Calculated properties

PET-OMat, by classical dynamics at 300 K gives F6VZr [Fm-3m] (temperature: 800) a coefficient of linear thermal expansion (CLTE) at 300 K from MD simulations using a universal machine-learning potential of -1.9 10⁻⁶/K.
PET-MAD, by classical dynamics at 300 K predicts that C2GeTi3 [P6_3/mmc] (temperature: 1600) has a coefficient of linear thermal expansion (CLTE) at 300 K from MD simulations using a universal machine-learning potential of 8.3 10⁻⁶/K.
PET-MAD, by classical dynamics at 300 K predicts that N4YZr4 [I4/m] (temperature: 1600) has a coefficient of linear thermal expansion (CLTE) at 300 K from MD simulations using a universal machine-learning potential of 8.3 10⁻⁶/K.